V5Ba5O14 (P-3m1, No. 164), Br substitutional on vanadium (site 1 of 3), 1 in 5 by DFT (LDA) => electronic DOS in a window of about ±0.4 eV centered on the Fermi energy 0.444 states/eV per atom, electron spin polarization in an energy window around EF 27.86 %, highest spin moment of any atom 0.291 μ_B
La5NS4 (R-3m), (100) surface, 13.6 Å film by BLYP => vacuum work function 2.38 eV
Sn2Pt2S5Se3 (P3m1), neutral Se-on-Pt antisite (next to 6 S), 36-atom cell by HSE06+D3 => theoretical largest energy gap near the Fermi level 0.901 eV, theoretical highest occupied to lowest unoccupied eigenvalue gap 0.901 eV
Sr5O4 (I4/m, No. 87), (101)-oriented surface, 8.8 Å film by DFT-PBEsol => vacuum work function 2.73 eV
ErSeO3Cl (Pnma, No. 62), (010)-oriented surface, 3.5 Å film by HSEsol => CBM depth below vacuum 3.17 eV
GaPdRuHf (I-4m2, No. 119), neutral Ga-site vacancy, 32-atom cell by N12 => electronic DOS in a window of about ±0.4 eV centered on the Fermi energy 0.412 states/eV per atom
HgTeCl (P-1, No. 2), sheet, 1 layer by evGW0@r2SCAN => theoretical minimum direct band gap 3.318 eV
gray As by r2SCAN+D3(BJ) => unit cell dimension a 3.757 Å, c lattice constant 10.69 Å; vs observed: a = 3.76, c = 10.55 Å (α (A7), hexagonal axes)
ZnHg2Cd2S5 (Cm, No. 8), neutral Cd-on-Hg antisite (site 1 of 2), 50-atom cell, from the pure elements by DFT-PBEsol => formation enthalpy -0.90 eV
Pd7Ti3 (C2/m, No. 12), (100)-oriented surface, 6.9 Å film by r2SCAN+SOC => electronic DOS in a window of about ±0.2 eV centered on the Fermi energy 0.766 states/eV per atom
Zn9CuRu2 (P4/mmm, No. 123) by r2SCAN+SOC => electronic DOS in a window of about ±0.4 eV centered on the Fermi energy 0.386 states/eV per atom
InAg2Au (P-3m1, No. 164) by DFT-r2SCAN => atomic volume 18.9 Å³/atom